Within r2SCAN+rVV10, an isolated slab with 6 metal-atom layers built from bulk P42/nmc HfO2 in the (101) orientation (indexed on a 3.6 × 3.6 × 5.2 Å cell, bare, doped with 1 Nb for Hf and 1 N for O per 45 Å² cell, dopants in the second cation layer) (remark: not checked against measurements; the doped film is only metastable) is found to have a solution energy (taking up monoclinic NbON and giving off monoclinic HfO2) of 0.445 eV per Nb and a vacuum-level offset of the doped film minus that of the undoped film (dopant-side face relative to the opposite face) of 0.00 eV.